Calculated properties

[r²SCAN] β-silicon nitride, vacancy–Hf defect pair (VN–HfSi), on N bonded to 3 Si at 1.73 Å on average, magnetization 0 μB per cell at charge -1 and 1 μB per cell at charge -2, not the lowest-energy form at charge -2 (remark: such values missed their lab check): ΔE_rel at q = -1, initial geometry q = -2 = 0.66 eV, Huang–Rhys factor in charge state -1, starting from the geometry of charge state -2 = 11, ħω_eff, charge state q = -1, along the -1/-2 configuration coordinate = 46 meV, ΔE_rel at q = -2, initial geometry q = -1 = 0.63 eV, Huang–Rhys factor in charge state -2, starting from the geometry of charge state -1 = 11, ħω_eff, charge state q = -2, along the -1/-2 configuration coordinate = 46 meV
[HSE06] 4H-SiC [P63mc], P on Si's site next to a vacancy of Si, on the hexagonal site of Si and the quasi-cubic site of Si, net spin 3 μB at charge 0 and 2 μB at charge -1, in a metastable form at charge 0 (remark: such values missed their lab check): ΔE_rel at q = 0, initial geometry q = -1 = 0.29 eV, Huang–Rhys factor in charge state 0, starting from the geometry of charge state -1 = 4.3, ħω_eff, charge state q = 0, along the 0/-1 configuration coordinate = 57 meV, ΔE_rel at q = -1, initial geometry q = 0 = 0.28 eV, Huang–Rhys factor in charge state -1, starting from the geometry of charge state 0 = 4.1, ħω_eff, charge state q = -1, along the 0/-1 configuration coordinate = 57 meV
[r²SCAN] m-hafnium oxide, interstitial Ni atom (Ni_i), N↑ − N↓ equivalent to 0 μB at q = 0 and 1 μB at q = -1 (remark: one charge is never the lowest (negative U); one charge would lose its carrier to a band; from an extrapolated curve; such values missed their lab check): ΔE_rel at q = -1, initial geometry q = 0 = 0.70 eV, Huang–Rhys factor in charge state -1, starting from the geometry of charge state 0 = 20
[DD-r2SCAN] α-alumina [R-3c, rhombohedral], H–Si defect pair (H_i–Si_Al), N↑ − N↓ equivalent to 0 μB at q = +2 and 1 μB at q = +1 (remark: it has rearranged away from the named sites; one charge is never the lowest (negative U); the pair isn't bound at some charges; such values missed their lab check): ΔE_rel at q = +2, initial geometry q = +1 = 4.68 eV
[DD-r2SCAN] HZO [Pc, monoclinic], Au substitutional on Hf (AuHf), N↑ − N↓ equivalent to 1 μB at q = 0 and 0 μB at q = -1 (remark: such values missed their lab check): ΔE_rel at q = 0, initial geometry q = -1 = 1.15 eV, Huang–Rhys factor in charge state 0, starting from the geometry of charge state -1 = 32, ħω_eff, charge state q = 0, along the 0/-1 configuration coordinate = 31 meV, ΔE_rel at q = -1, initial geometry q = 0 = 1.19 eV, Huang–Rhys factor in charge state -1, starting from the geometry of charge state 0 = 39, ħω_eff, charge state q = -1, along the 0/-1 configuration coordinate = 25 meV
[HSE06] diamond cubic silicon, O–Pt defect pair (O_i–Pt_Si), N↑ − N↓ equivalent to 1 μB at q = +1 and 0 μB at q = 0 (remark: such values missed their lab check): ΔE_rel at q = +1, initial geometry q = 0 = 0.11 eV, Huang–Rhys factor in charge state +1, starting from the geometry of charge state 0 = 6.1, ħω_eff, charge state q = +1, along the +1/0 configuration coordinate = 18 meV, ΔE_rel at q = 0, initial geometry q = +1 = 0.13 eV, Huang–Rhys factor in charge state 0, starting from the geometry of charge state +1 = 6.8, ħω_eff, charge state q = 0, along the +1/0 configuration coordinate = 19 meV
[HSE06] wurtzite aluminum nitride, W substitutional on Al (WAl), N↑ − N↓ equivalent to 4 μB at q = -1 and 5 μB at q = -2 (remark: such values missed their lab check): ΔE_rel at q = -1, initial geometry q = -2 = 1.01 eV, Huang–Rhys factor in charge state -1, starting from the geometry of charge state -2 = 46, ħω_eff, charge state q = -1, along the -1/-2 configuration coordinate = 18 meV, ΔE_rel at q = -2, initial geometry q = -1 = 0.90 eV, Huang–Rhys factor in charge state -2, starting from the geometry of charge state -1 = 38, ħω_eff, charge state q = -2, along the -1/-2 configuration coordinate = 19 meV